First-principles data

Task: estimate the PET-MAD-S 1.6 (machine-learned potential) result for YZrZn4 in F-43m, no. 216.
Answer: vL (polycrystal) 4.680 km s⁻¹, polycrystalline transverse sound velocity 2.732 km s⁻¹ and elastic-constant Debye temperature TD 348.1 K

Task: estimate the r²SCAN+SOC result for Co2NiCdN in P4/mmm, no. 123 (in the Co2NiZnN lattice).
Answer: average DOS within approximately ±0.2 eV of the Fermi level 0.502 states/eV per atom, max. atomic spin moment ms 1.346 μ_B and magnitude of the largest atomic orbital magnetic moment 0.021 μ_B

Q: What does rVV10 give for AsPTe3 in Cm, no. 8?
A: The incompressibility is 29 GPa.

Q: What does PBEsol give for LaAgSi in I-4m2?
A: The incompressibility is 85 GPa.

Q: What does r²SCANh give for Ca2PF in Pmmn (+2% biaxial strain in the (001) plane)?
A: The mean atomic volume is 22 A^3/atom.

Q: What does PBEsol give for ZnLuGaSe2STe in P1, no. 1?
A: The hole effective mass mh* harmonically averaged over directions is 0.404 m_e, the arithmetic mean of the Voigt and Reuss shear moduli is 11.75 GPa, the E_VRH is 31.32 GPa, the ν_VRH is 0.333 and the vL (polycrystal) is 2.871 km s⁻¹.

Q: What does PBEsol give for PbSnSSe in C2/m, no. 12?
A: The arithmetic mean of the Voigt and Reuss shear moduli is 31.98 GPa, the E_VRH is 80.82 GPa, the ν_VRH is 0.264, the vL (polycrystal) is 3.773 km s⁻¹, the polycrystalline transverse sound velocity is 2.138 km s⁻¹ and the elastic-constant Debye temperature TD is 239.2 K.

Q: What does PBEsol give for SrH2CaO2BrCl in Cm?
A: The arithmetic mean of the Voigt and Reuss shear moduli is 11.10 GPa, the E_VRH is 29.72 GPa, the ν_VRH is 0.338, the vL (polycrystal) is 3.767 km s⁻¹ and the polycrystalline transverse sound velocity is 1.862 km s⁻¹.